1. monoclinic Lu₂ZnO₄ [C2/m, No. 12]: r²SCAN static dielectric constant 14
2. MgCr2Te4 [Fd-3m]: r2SCAN+rVV10 and HSE06 highest polar longitudinal frequency 268 cm-1